Computed values

When the (110) face of Co5Ir4 (I4/mmm, No. 139) (11.0 Å thick film) is calculated with GGA-PBEsol, the WF is 5.19 eV.
We ran r2SCAN+D3(BJ) on the (100) face of In2Pd (I4/mcm, No. 140) (9.8 Å thick film) and found that its WF is 4.01 eV.
When the (10-11) face of Co6Sn6Ti (P6/mmm, No. 191) (12.0 Å thick film) is calculated with BEEF-vdW (remark: doubtful), the WF is 4.66 eV.
When the (100) surface of BaMgAuGa2 (Imm2) (8.9 Å film) is calculated with HSE, the WF is 3.42 eV.
When a thin (010)-oriented layer of C6Hf5Sc (film thickness ~10 Å, {110}-oriented with respect to the parent cubic axes, Ta in place of the outermost Hf) is calculated with GGA-PBEsol, the WF is 4.54 eV.
We ran r²SCAN on the (110) face of CoFe4NiPd2 (P4mm, No. 99) (9.4 Å thick film) and found that its WF is 4.59 eV.
We ran r²SCAN on a thin (100)-oriented layer of Ni2SnY2 (slab thickness of about 7 Å, indexed in the ordered cell, Ni atoms nearest the surface replaced with Pt) and found that its WF is 3.13 eV.
We ran HSE03 on the (001) face of Al8Au (I4/mmm, No. 139) (8.0 Å thick film) and found that its WF is 4.47 eV.
When the (100) face of Cu3O5Sr2 (Cmmm, No. 65) (5.8 Å thick film) is calculated with r2SCAN+D3(BJ), the WF is 3.84 eV.
When the (11-20) face of C2TeY4 (R-3m, No. 166) (9.2 Å thick film) is calculated with HSE, the WF is 3.14 eV.
When the (001) face of B1 AmP (14.0 Å thick film) is calculated with r²SCAN, the WF is 3.79 eV.
When the (010) face of Sn4Sr3Zn2 (C2/m, No. 12) (9.3 Å thick film) is calculated with HISS, the WF is 3.46 eV.
We ran r2SCAN+SOC on the (10-10) face of RhSn (P63/mmc, No. 194) (10.1 Å thick film) and found that its WF is 4.26 eV.
We ran HISS on the (110) surface of MgZrPdZn (F-43m) (13.7 Å film) and found that its WF is 3.93 eV.
When the (110) face of AuPdZr4 (P4/mmm, No. 123) (7.0 Å thick film) is calculated with r²SCAN, the WF is 3.74 eV.
We ran r²SCAN on the (111) surface of BaBi3 (Pm-3m) (11.7 Å film) and found that its WF is 3.13 eV.
When the (010) face of Ge2Hf2Pt (C2/m, No. 12) (8.1 Å thick film) is calculated with r2SCAN+SOC, the WF is 4.54 eV.
We ran LDA on a 2D sheet of MoReS3Te (Pm, No. 6) (2L) (remark: doubtful) and found that its WF is 4.08 eV.
We ran r2SCAN+SOC on the (10-10) face of AuBiIn (P63mc, No. 186) (7.8 Å thick film) and found that its WF is 4.09 eV.
We ran LDA on the (10-10) face of AgAuPd2Sn4 (P-3m1, No. 164) (10.8 Å thick film) and found that its WF is 4.30 eV.
We ran GGA-PBEsol on the (110) face of AgAl3 (P4/nmm, No. 129) (8.1 Å thick film) and found that its WF is 4.50 eV.
When the (110) face of RhTa4 (I4/m, No. 87) (10.1 Å thick film) is calculated with MS1, the WF is 3.96 eV.
We ran HSE on the (001) face of Ir5MgSc6 (Immm, No. 71) (6.9 Å thick film) and found that its WF is 3.75 eV.
We ran GGA-PBEsol on the (0001) surface of TaMo6 (R-3m) (12.7 Å film) and found that its WF is 4.10 eV.
We ran r²SCAN on the (100) surface of In2TeS4 (I4/m) (3.6 Å film) and found that its WF is 6.44 eV.
We ran MS-PBEl on the (010) face of Pd5V (Cmmm, No. 65) (22.8 Å thick film) and found that its WF is 4.60 eV.
We ran GGA-PBEsol on the (110) face of L10 CdPd (6.4 Å thick film) and found that its WF is 4.44 eV.
When the (100) face of AuY (Cmcm, No. 63) (7.4 Å thick film) is calculated with GGA-PBEsol, the WF is 3.33 eV.
We ran r²SCAN on the (100) face of CaIn7Pd2 (I4/mmm, No. 139) (9.2 Å thick film) and found that its WF is 4.08 eV.
We ran GGA-PBEsol on the (11-20) surface of AgCu3Al2 (P3m1) (5.5 Å film) (remark: doubtful: this method may have relaxed the cell to another structure than the given one) and found that its WF is 4.19 eV.
When the (010) face of AuTa2 (Fmmm, No. 69) (10.6 Å thick film) is calculated with r²SCAN, the WF is 4.52 eV.
We ran r2SCAN+SOC on the (110) face of Ba4InMg (P4/mmm, No. 123) (9.0 Å thick film) and found that its WF is 2.56 eV.